Calculations on the (112̄0) face of rhombohedral Cd₄STe₄Zn (No. 160) (film thickness 4.4 Å) with r2SCAN yield an electron affinity of 3.3 eV.

In experiments on ZnO (P63mc), the electron affinity is 4.5 eV. Calculations on the (100) face of orthorhombic zinc(II) oxide (No. 62) (film thickness 8.5 Å) with HSE06 yield an electron affinity of 3.9 eV.

With BEEF-vdW, we obtain for the (100) face of tetragonal CaO₆SrTi₂ (No. 121) (film thickness 10.8 Å) an electron affinity of 3.9 eV.

With LDA, we obtain for a two-dimensional structure of monoclinic S₆TiZr₂ (No. 12) (1-layer) an electron affinity of 5.8 eV.

With LDA, we obtain for the (112̄0) face of trigonal AlLaO₆W (No. 149) (film thickness 10.1 Å) an electron affinity of 4.5 eV.

With PBEsol, we obtain for the (112̄0) face of trigonal BaGaHSn (No. 156) (film thickness 4.5 Å) an electron affinity of 3.4 eV.

With HISS, we obtain for the (100) face of tetragonal N₂OZr₂ (No. 139) (film thickness 6.0 Å) an electron affinity of 1.6 eV.

With HLE17, we obtain for the (112̄0) face of trigonal CdHgTe₂ (No. 156) (film thickness 11.5 Å) an electron affinity of 5.1 eV.

Calculations on the (001) face of orthorhombic AsBiS₃ (No. 62) (film thickness 6.5 Å) with r2SCAN+rVV10 yield an electron affinity of 4.6 eV.

Calculations on the (101̄0) face of trigonal Br₆CoCs₂Sc (No. 164) (film thickness 13.1 Å) with PBEsol yield an electron affinity of 2.4 eV.

With HSE06, we obtain for the (0001) face of hexagonal AsSe₃Ti₃ (No. 176) (film thickness 7.0 Å) (remark: doubtful: this k-mesh is coarse for a metal) an electron affinity of 4.3 eV.

With r2SCAN, we obtain for the (11-20) surface of CaCu2S2 (P-3m1) (15.4 Å film) an electron affinity of 2.4 eV.